Simulation summary

crystal  symmetry  method  result
In(SeO3)(OH)  P-1  hybrid DFT (HSE06)  theoretical minimum direct band gap 5.17 eV; theoretical fundamental gap including spin–orbit effects 5.17 eV
Na3VSiO4(BO3)  P21/m  r2SCAN+U shifted to the HSE06 gap  refractive index at 589 nm for light polarized along b 1.71; real part of the refractive index at 589 nm with the electric field 38° off the a axis 1.72; refractive index (589 nm, 36° from c) 1.84
NbO6RbW  Imma, no. 74  DFT (r2SCAN)  ⟨q_Bader⟩(Rb) 0.93 e; ⟨q_Bader⟩(Nb) 2.93 e; ⟨q_Bader⟩(W) 3.20 e; ⟨q_Bader⟩(O) -1.18 e
CuNi2Ti  I4/mmm, no. 139  DFT (r2SCAN)  volume-normalized absorption cross section of a small nanosphere in water (400–700 nm) 9.4 μm²/μm³; volume-normalized absorption cross section of a small nanosphere in water (700–1350 nm) 3.2 μm²/μm³